* CaY3Zn2 (P4/mmm): r²SCAN average QTAIM charge of Ca 1.07 e, average QTAIM charge of Y 0.81 e, average QTAIM charge of Zn -1.74 e
* orthorhombic Al5Cu5Sr2 (No. 38): r²SCAN Cu–Al nearest-neighbor distance 2.46 angstrom, Sr–Cu nearest-neighbor distance 3.20 angstrom